scission of surface-bound Al(CH3)Cl2 into surface-bound AlCl2 and CH3 on Mo(321) by rev-vdW-DF2 → Al-C bond length in the transition state (breaking bond) 2.92 angstrom, absolute value of the transition-state imaginary frequency, frozen slab 140 1/cm, Bader charge on the adsorbate in the transition state (net) -0.62 e, ZPVE correction to the forward barrier height -0.04 eV
interstitial Pb in organosilicate glass (SiCOH) with a CH3/Si ratio of 2/3, q = +2, E_F = E_g/2 above the VBM, average of the lowest-energy sites of all cells by HSE06 on r²SCAN geometries (remark: not checked against measurements; the glass is a bond-switching model) → dissolution energy with respect to a free Pb atom 0.15 eV
SiH2SiH2 on Si-terminated CoSi2(111) by rev-vdW-DF2 (remark: a bond is so stretched that an adsorbate may be little more than its pieces; some starts fell apart, so it may be short-lived) → shortest Si–Co bond length between adsorbate and surface 2.27 angstrom, shortest silicon-silicon bond from adsorbate to surface 2.39 angstrom, r(Si–H) within the adsorbate 1.50 angstrom
gaseous SnHI, name: hydridoiodotin by binary-encounter-Bethe (BEB) theory on Hartree-Fock orbitals with an ωB97M-V threshold (remark: not checked against measurements) → k_ion (Maxwellian electrons, k_BT = 2 eV) 7.8e-16 m³/s, k_ion (Maxwellian electrons, k_BT = 3 eV) 5.1e-15 m³/s, k_ion (Maxwellian electrons, k_BT = 5 eV) 2.6e-14 m³/s, k_ion (Maxwellian electrons, k_BT = 10 eV) 1e-13 m³/s
the gas-phase reaction BiMe2(NH2) → BiMe2 + NH2 by a collision-limit estimate on CCSD(T)//PBE0-D3(BJ) (remark: not checked against measurements) → log10 k_∞ (s⁻¹), upper bound, 200 °C -8.1, log10 k_∞ (s⁻¹), upper bound, 300 °C -3.7, log10 k_∞ (s⁻¹), upper bound, 400 °C -0.5
amorphous Ta2O5 with 4.7 OH per nm², reaction C4H12NSi* + H2 → C4H13NSi + H* at a full inhibitor layer of bis(dimethylamino)dimethylsilane (bound by SiMe2(NMe2)2 + H* → SiC4H12N* + C2H7N; 3.1 per nm²), 1.27 nm² cell by optB88-vdW//r²SCAN+rVV10 (remark: r2SCAN+rVV10 missed its lab check on layers' densities and losses; from a constrained structure, not a true saddle; one patch of a glass that a learned potential made; the slab has a lower form) → E_TS − E_IS, with the adsorbed state as initial state (IS) 2.56 eV, ΔE_TS (vs. separated reactants) 2.51 eV
gas-phase reaction YBr3 → YBr2 + Br by PBE0-D3(BJ) (remark: not checked against measurements) → bond dissociation enthalpy at 298 K 445.6 kJ mol⁻¹, ΔS of reaction at T = 298 K and p = 1 bar 137 J/(mol K)
WZ AlN(0001) between (0001)-oriented ruthenium plates with no voltage across them, 6 cation planes thick, hcp Ru strained to fit the film, abrupt single-domain model by RPBE on r²SCAN+rVV10 geometries (remark: the same calculation in r2SCAN+rVV10 missed its lab check; the film is so thin that its interfaces distort its middle; sensitive to the k-mesh; includes any change in the interface's bonding) → change in electron barrier height on polarisation reversal (pointing away from the electrode minus towards it) -0.18 eV